At the DFT-HSE06 level, Al₄SnGeTe₂ (space group I4̄) (-2.4% uniaxial strain parallel to [110]) (remark: doubtful) shows a hole effective mass mh* harmonically averaged over directions of 0.220 mₑ.

According to WC, HfMoCN (space group R3m) (remark: doubtful: it includes the strain energy of another functional's geometry) has a formation enthalpy of -0.99 eV/atom.

According to DFT-r2SCAN, Bi₂Si₃O₉ (space group P6₃/m) (external pressure of 2 GPa) has a mean atomic volume of 13.4 A^3/atom.

According to DFT (LDA), Ga2TeS (space group P3m1) (P3m1 order with 17% unlike pairs) (remark: doubtful: the gap is so narrow that the bands may be crossed or inverted) has a computed bandgap energy of 0.06 eV.